Simulation summary

DFT-r2SCAN run on Heusler Cu2TiIn in #225 finished: Tc (μ* = 0.10) = 0.00 K, Tc (μ* = 0.16) = 0.00 K
DFT-r2SCAN run on ullmannite-type NiSbSe finished: Tc (μ* = 0.10) = 0.00 K, Tc (μ* = 0.16) = 0.00 K
DFT-r2SCAN run on orthorhombic BaSrSi2 in #38 finished: Tc (μ* = 0.10) = 0.00 K, Tc (μ* = 0.16) = 0.00 K
DFT-r2SCAN run on orthorhombic SrPd2Al in #59 finished: Tc (μ* = 0.10) = 0.00 K, Tc (μ* = 0.16) = 0.00 K
DFT-r2SCAN run on hexagonal La5InAl5 in #187 finished: Tc (μ* = 0.10) = 1.3 K, Tc (μ* = 0.16) = 0.38 K
DFT-r2SCAN run on C15 CaPt2 in Fd-3m finished: Tc (μ* = 0.10) = 1.4 K, Tc (μ* = 0.16) = 0.41 K
DFT-r2SCAN run on MnP-type MoAs finished: Tc (μ* = 0.10) = 2.2 K, Tc (μ* = 0.16) = 0.64 K
DFT-r2SCAN run on tetragonal ScZnAl2 in #123 finished: Tc (μ* = 0.10) = 0.00 K, Tc (μ* = 0.16) = 0.00 K
DFT-PBEsol run on tetragonal Nb5Pd4As4 in #87 finished: Tc (μ* = 0.10) = 2.0 K, Tc (μ* = 0.16) = 0.62 K
DFT-r2SCAN run on hexagonal YbMg2 in #194 finished: Tc (μ* = 0.10) = 0.00 K, Tc (μ* = 0.16) = 0.00 K
DFT-r2SCAN run on tetragonal Sc3Ge2 in #127 finished: Tc (μ* = 0.10) = 2.4 K, Tc (μ* = 0.16) = 0.70 K
DFT-r2SCAN run on MoP in P-6m2 finished: Tc (μ* = 0.10) = 0.00 K, Tc (μ* = 0.16) = 0.00 K
DFT-r2SCAN run on rhombohedral Pd3Se2 in #155 finished: Tc (μ* = 0.10) = 0.00 K, Tc (μ* = 0.16) = 0.00 K
DFT-r2SCAN run on Ni3Sn-type MoRh3 finished: Tc (μ* = 0.10) = 2.0 K, Tc (μ* = 0.16) = 0.48 K
DFT-r2SCAN run on MAX-phase Ti2GaC finished: Tc (μ* = 0.10) = 0.00 K, Tc (μ* = 0.16) = 0.00 K
PBEsol + SOC run on NiCuSb2 in P-3m1 finished: Tc (μ* = 0.10) = 0.00 K, Tc (μ* = 0.16) = 0.00 K
PBEsol + SOC run on tetragonal PtAuAl4 in #123 finished: Tc (μ* = 0.10) = 0.40 K, Tc (μ* = 0.16) = 0.00 K
DFT-r2SCAN run on rhombohedral Ni3C in #167 finished: Tc (μ* = 0.10) = 0.43 K, Tc (μ* = 0.16) = 0.00 K
PBEsol + SOC run on tetragonal Pt2PdIn in #123 finished: Tc (μ* = 0.10) = 0.11 K, Tc (μ* = 0.16) = 0.00 K
DFT-r2SCAN run on tetragonal ScGe2 in #141 finished: Tc (μ* = 0.10) = 2.8 K, Tc (μ* = 0.16) = 0.96 K
PBEsol + SOC run on FeB-type HfSi finished: Tc (μ* = 0.10) = 0.00 K, Tc (μ* = 0.16) = 0.00 K
DFT-r2SCAN run on rhombohedral YCu8In3 in #160 finished: Tc (μ* = 0.10) = 0.00 K, Tc (μ* = 0.16) = 0.00 K
DFT-r2SCAN run on TiNbC2 in P4/mmm finished: Tc (μ* = 0.10) = 7.4 K, Tc (μ* = 0.16) = 2.9 K
DFT-r2SCAN run on orthorhombic ZrIrSi in #62 finished: Tc (μ* = 0.10) = 6.2 K, Tc (μ* = 0.16) = 3.2 K
PBEsol + SOC run on rhombohedral WMo3 in #166 finished: Tc (μ* = 0.10) = 0.72 K, Tc (μ* = 0.16) = 0.00 K
PBEsol + SOC run on trigonal TiTaN in #156 finished: Tc (μ* = 0.10) = 0.00 K, Tc (μ* = 0.16) = 0.00 K
PBEsol + SOC run on tetragonal TaNb2Mo3 in #123 finished: Tc (μ* = 0.10) = 0.00 K, Tc (μ* = 0.16) = 0.00 K
DFT-r2SCAN run on ScZrSnC in P63mc finished: Tc (μ* = 0.10) = 0.00 K, Tc (μ* = 0.16) = 0.00 K
PBEsol + SOC run on tetragonal In4Sb3Se in #121 finished: Tc (μ* = 0.10) = 0.19 K, Tc (μ* = 0.16) = 0.00 K
PBEsol + SOC run on hexagonal LaPdAu4 in #187 finished: Tc (μ* = 0.10) = 0.28 K, Tc (μ* = 0.16) = 0.00 K
DFT-r2SCAN run on NiCuAuZn in Pmmm finished: Tc (μ* = 0.10) = 0.00 K, Tc (μ* = 0.16) = 0.00 K
DFT-r2SCAN run on tetragonal VWMo6 in #123 finished: Tc (μ* = 0.10) = 0.16 K, Tc (μ* = 0.16) = 0.00 K